Simulation summary

| Compound | Space group | Functional | Remark | Alloy formation enthalpy from the P63/mmc parent compounds BN and BP [meV/atom] |
|---|---|---|---|---|
| orthorhombic B3N2P | Cmcm | rev-vdW-DF2 | doubtful: the cell and its end members may not have kept one structure | 257.6 |